First-principles data

NbScO4 (C2/c) | SevenNet-0 (machine-learned potential) | Hill shear modulus 51.97 GPa | isotropic Young's modulus in the Voigt–Reuss–Hill (VRH) scheme 138.5 GPa | energy difference ΔE with respect to the P-4m2 phase -105.7 meV atom⁻¹ | Poisson's ratio (Voigt–Reuss–Hill average) 0.332 | longitudinal acoustic velocity (polycrystalline average) 6.507 km s⁻¹ | transverse elastic wave velocity in the polycrystal 3.263 km s⁻¹
RhIrFe6Ti8 (I4/mmm) | PBEsol+DMFT | computed E_gap 0.00 eV